Simulation summary

Rb2Ag2ZrSe4 (C222); r2SCAN+rVV10; mean Rb Bader volume 28.9 Å3; mean Ag Bader volume 23.3 Å3; mean Zr Bader volume 14.9 Å3; mean Se Bader volume 36.4 Å3
K3SmSi2O7 (P63/mcm); r2SCAN; mean K Bader volume 20.0 Å3; mean Sm Bader volume 15.6 Å3; mean Si Bader volume 2.8 Å3; mean O Bader volume 17.5 Å3
Sc2PdPt3Si4 (P-4m2); r2SCAN; mean Sc Bader volume 11.6 Å3; mean Pd Bader volume 17.9 Å3; mean Pt Bader volume 25.3 Å3; mean Si Bader volume 11.4 Å3
C2H6N2O (P21/c); r2SCAN+rVV10; mean C Bader volume 6.3 Å3; mean H Bader volume 4.5 Å3; mean O Bader volume 15.5 Å3; mean N Bader volume 14.5 Å3
Ca2Pd3CuSi4 (P-4m2); r2SCAN; mean Ca Bader volume 13.1 Å3; mean Pd Bader volume 21.7 Å3; mean Cu Bader volume 15.1 Å3; mean Si Bader volume 16.3 Å3
Ba3ZnOs2O9 (P63/mmc); r2SCAN; mean Ba Bader volume 21.7 Å3; mean Zn Bader volume 8.6 Å3; mean Os Bader volume 10.4 Å3; mean O Bader volume 12.3 Å3
Cr3CoAs4 (P2/m); r2SCAN; mean Cr Bader volume 10.9 Å3; mean Co Bader volume 11.3 Å3; mean As Bader volume 20.9 Å3
Mn3Fe (Immm); r2SCAN; mean Mn Bader volume 12.4 Å3; mean Fe Bader volume 13.3 Å3